Calculated properties

ferroelectric BaAl₂O₄, wavelength: 160, thickness: 2000, diameter: 50, bias: 3, gap: HSE06, bands: semilocal
functional: a photodiode's simulation (drift-diffusion, with HSE06's gap and AMSET on r²SCAN's bands)
remark: without piezoelectric scattering
photodetector bandwidth: 1.37 GHz
bandwidth-efficiency product (BEP): 1.37 GHz
J_sat: 122.8 A/cm²

rhombohedral Ir1 O3 (R3̄c), spin-orbit: if heavy
functional: Eliashberg theory (on r²SCAN's linear response, with PBEsol's spin-orbit correction)
isotropic Eliashberg Tc (r2SCAN, SOC-corrected where applicable): 0.7 K
anisotropic Eliashberg Tc (r2SCAN, with any spin-orbit correction): 0.7 K
λep: 0.40
Allen–Dynes logarithmic average frequency: 38.5 meV
linear specific heat coefficient γel (r2SCAN, incl. any SOC correction): 4.36 mJ/(mol K²)
clean-limit London penetration depth (r2SCAN, with any spin-orbit correction): 96 nm

triclinic As1 Cu1 Ga1 Ge1 P3 Si1 (P1)
functional: an optimally tuned hybrid (PBE-based)
tuned amount of Fock exchange in the short range: 20.3 %
spatial spread of the Wannier orbital on which the hybrid functional is tuned: 3.31 Å²

trigonal Ba15 O14 (P3̄m1)
functional: r2SCAN
width of the spectral range with hyperbolic behavior: 0.00 eV
CIELAB chroma C*ab: 5
color coordinate L*: 38
redness (a*): 0.00
colour coordinate b*: -5
minimum plasma frequency over polarization directions: 0.60 eV